Computed values

crystal; case; theory; remark; ⁶⁷Zn Fermi contact coupling constant [MHz]; ⁶⁷Zn hyperfine tensor eigenvalue closest to zero [MHz]; intermediate-magnitude ⁶⁷Zn A-tensor principal component [MHz]; principal ⁶⁷Zn HFCC (largest in magnitude) [MHz]
a-InZnO (In:Zn = 1:5); "Zn atom (neighbours O at 1.94, 1.95 and 2.04 Å; nearest metal Zn at 2.76 Å; 1.85 Å from the defect) with the most spin in its sphere at an O vacancy with one H 2.0 Å away (charge 0; as H on metal; the missing O was bonded to 4 Zn; the metals nearest to the vacant site are Zn at 1.9 Å, Zn at 1.9 Å, Zn at 2.3 Å, Zn at 2.4 Å and Zn at 3.4 Å)"; LAK on r2SCAN geometries; "not checked against measurements; a learned potential made the glass; it may ionize in a larger cell; the isotropic part lacks core polarization; this form is never the stable one in HSE06"; 237; 226; 228; 256
a-GaZnO (Ga:Zn = 1:5); "Zn atom (neighbours O at 1.87 and 1.99 Å; nearest metal Zn at 2.98 Å; 3.3 Å from the defect) with the most spin in its sphere at an O vacancy holding one H (charge 0; as H on metal; the missing O was bonded to 2 Ga and 1 Zn; nearest metals Ga at 1.7 Å, Zn at 2.0 Å, Ga at 2.9 Å, Zn at 3.0 Å and Zn at 3.3 Å)"; r²SCAN; "not checked against measurements; a learned potential made the glass; it may ionize in a larger cell; the isotropic part lacks core polarization; this form is never the stable one in HSE06"; 640; 632; 633; 657
amorphous In-Ga-Zn-O (In:Ga:Zn = 1:1:2); "Zn atom (neighbours O at 1.87, 1.90 and 1.96 Å; nearest metal In at 2.80 Å; 2.21 Å from the defect) at an O vacancy with one H 3.1 Å away (charge 0; as H on metal; the missing O was bonded to 2 Ga and 1 Zn; the metals nearest to the vacant site are In at 1.9 Å, Zn at 2.2 Å, Ga at 2.7 Å, In at 3.0 Å and Ga at 3.1 Å)"; HSE06 on r2SCAN geometries; "not checked against measurements; a learned potential made the glass; it may ionize in a larger cell; the isotropic part lacks core polarization; this form is never the stable one in HSE06"; 56.6; 50.7; 52.4; 66.7
a-GaZnO (Ga:Zn = 1:1); "Zn atom (neighbours O at 1.90, 1.92 and 1.93 Å; nearest metal Ga at 3.20 Å; 2.56 Å from the defect) at an O vacancy holding one H (charge 0; as H on metal; the missing O was bonded to 2 Ga and 2 Zn; nearest metals Zn at 1.8 Å, Ga at 2.1 Å, Zn at 2.6 Å, Ga at 2.8 Å and Zn at 3.1 Å)"; LAK on r2SCAN geometries; "not checked against measurements; a learned potential made the glass; it may ionize in a larger cell; the isotropic part lacks core polarization; this form is never the stable one in HSE06"; 81.9; 80.9; 81.0; 83.7
amorphous In-Ga-Zn-O (In:Ga:Zn = 1:2:1); "Zn atom (neighbours O at 1.94, 1.96 and 2.01 Å; H at 1.78 Å; nearest metal In at 2.86 Å; 1.78 Å from the defect) at an O vacancy with one H 3.4 Å away (charge 0; as H on metal; the missing O was bonded to 1 In, 2 Ga and 1 Zn; the metals nearest to the vacant site are In at 1.8 Å, Zn at 2.0 Å, Ga at 2.5 Å, Ga at 3.2 Å and Ga at 3.3 Å)"; r²SCAN; "not checked against measurements; a learned potential made the glass; the isotropic part lacks core polarization; this form is never the stable one in HSE06"; 21.2; 13.2; 14.8; 35.5